TiCuGa₂ (P4/mmm) | DFT-r2SCAN | phonon-limited basal-plane resistivity at room temperature: 14.66 μΩ cm | phonon-induced electrical resistivity in the c direction at room temperature: 10.06 μΩ cm | electron-phonon coupling parameter: 0.219 | mean free path l_e of conduction electrons at room temperature: 11.85 nm
Pb₄CGe₃ (P4̄m2) | DFT-PBEsol (remark: without LO-TO splitting) | highest phonon wavenumber at q = 0 (without LO–TO splitting): 372 cm⁻¹
Sc₂IrPd (P4/mmm) | MACE-MPA-0 (machine-learned potential) | lowest optical-branch frequency at the BZ center (negative for an imaginary mode): 88.53 cm⁻¹
CsMgSb (P4/nmm) | DFT (LDA) | ΔE_f: -0.7 eV/atom
Pd₃In (Pmm2), using the Pd₃Ag cell parameters | HSEsol+SOC | calculated band gap: 0.0 eV
SrLaAg₂Si₂ (P3̄m1) | MS-PBEl | ΔE_f: -0.5 eV/atom
Ba₂AuO₂F (R3̄m) | DFT-PBEsol | static ε_r: 14
InSbO₃ (R3m) | HSE06+BSE | ground-state direct-exciton binding energy: 0.365 eV | RI at 589 nm (incl. excitons): 2.199
ordered Cd₀.₈Hg₀.₂Se₀.₂Te₀.₈ (I4̄), +2.4% strain applied along the [110] axis | TM | calculated direct band gap: 0.519 eV
Cd4Hg2Se4TeS (Cm) | DFT-r2SCAN (remark: without LO-TO splitting) | highest phonon wavenumber at q = 0 (without LO–TO splitting): 254 cm⁻¹
Ga2BAlN3As (Pm) | DFT-PBEsol (remark: doubtful: the cell and its end members may not have kept one structure) | energy relative to the composition-weighted average of Ga₃AlN₃As and B₃AlN₃As in their Pm forms: -96.16 meV per atom
PdCuIn₂ (P4/mmm) | DFT-PBEsol | average DOS within approximately ±0.2 eV of the Fermi level: 0.286 states/eV per atom | average Fermi velocity: 9.507 10⁵ m/s | polycrystalline shear modulus in the Voigt-Reuss-Hill approximation: 25.59 GPa | Young's modulus (Voigt–Reuss–Hill average): 71.46 GPa | elastic stiffness constant C11: 126.7 GPa | elastic stiffness constant C12: 105.4 GPa
LiSr2AgO4 (P4/mmm), -3% uniaxial strain along [001] | HSEsol | calculated band gap: 2.4 eV
FrMnCl₃ (P6₃/mmc) | DFT-PBEsol (remark: not the ground state) | mean atomic volume: 28 Å³ per atom
Ta₂Mo₃Ni (R3̄m), using the Ta₂V₃Ni cell parameters | DFT (LDA) | average DOS within approximately ±0.2 eV of the Fermi level: 1.047 states/eV per atom
CdIn4P4Se (R3m), +3.6% shear strain between [1-100] and [11-20] | PBE0+SOC | calculated direct band gap: 1.726 eV | E_strain: 3.750 meV per atom | shear stress τ: 1.274 GPa
BaZn₂ (P6/mmm) | HSEsol+SOC | calculated band gap: 0.0 eV
PCl3 (P-1) | rVV10 | ΔE_f: -0.8 eV/atom
Mg₂CdO₃ (I4/mmm) | PET-OMAD-S (machine-learned potential) | mean atomic volume: 11 Å³ per atom
SiGe9 (I-4m2), +1.6% uniaxial strain along [110], other dimensions held | DFT-PBEsol | lowest optical-branch frequency at the BZ center (negative for an imaginary mode): 61.06 cm⁻¹
Be₂GeTiP₄ (I4̄) | DFT (LDA) (remark: doubtful: it includes the strain energy of another functional's geometry) | ΔE_f: -0.3 eV/atom
SrPdF₆ (R3̄) | DFT-r2SCAN | static ε_r: 5
As₄S₃O (P1), (001) plane strained biaxially by -3% | rVV10 | E_strain: 10.95 meV per atom | half-trace of the in-plane stress tensor (compression negative): -2.678 GPa
Zn₃SeTe₂ (P4̄m2) | DFT-PBEsol | lowest optical-branch frequency at the BZ center (negative for an imaginary mode): 38.69 cm⁻¹ | Tr(κ_L)/3 at room temperature: 10.75 W/mK | lattice thermal conductivity κ_⊥ (normal to c) at room temperature: 11.62 W/mK | lattice contribution to the c-axis thermal conductivity at room temperature: 9.023 W/mK | mean phonon thermal conductivity κ_ph at room temperature, excluding phonon-isotope scattering: 11.09 W/mK
MgTiF₆ (R3̄) | revPBE0+SOC | lowest optical-branch frequency at the BZ center (negative for an imaginary mode): 39.67 cm⁻¹
ordered Mg₀.₂₅Cd₀.₇₅S (P3m1), -1.5% strain applied along the [0001] axis | DFT-r2SCAN | E_strain: 1.099 meV per atom | stress along the uniaxial loading direction (positive for tension): -0.933 GPa
PdTeBr₂ (P2₁/m) | DFT-PBEsol (remark: doubtful: the gap is so narrow that the bands may be inverted) | conduction-band effective mass: 0.45 m_0
BaSnHgO2Cl2 (Cm) | DFT-r2SCAN (remark: without LO-TO splitting) | highest phonon wavenumber at q = 0 (without LO–TO splitting): 557 cm⁻¹
CrFeIr2 (I-4m2) | DFT-HSE06 | ΔE_f: 0.0 eV/atom
KYF₄ (P4/mmm) | PET-MAD-S 1.6 (machine-learned potential) (remark: without LO-TO splitting) | highest phonon wavenumber at q = 0 (without LO–TO splitting): 412 cm⁻¹
YHBr₂ (P6₃/mmc), (0001) plane strained biaxially by -2.4% | r2SCAN+D3(BJ) | E_strain: 10.49 meV per atom | half-trace of the in-plane stress tensor (compression negative): -3.310 GPa
Zr₂Ni₂Sn (Cmmm), (010) plane strained biaxially by -0.75% | DFT-r2SCAN (remark: without LO-TO splitting) | highest phonon wavenumber at q = 0 (without LO–TO splitting): 255 cm⁻¹